formula  symmetry  system  method  result
rhombohedral Ti2Pd2Sn (0001)  R-3m  d_slab = 4.7 Å  GGA-PBEsol  WF 4.36 eV
monoclinic In2Ga2Al3N7  Cm  neutral Ga-on-Al antisite (site 1 of 3), 28-atom simulation cell  M05  computed max. energy gap near EF 3.368 eV; computed gap between the highest occupied and lowest unoccupied levels 3.368 eV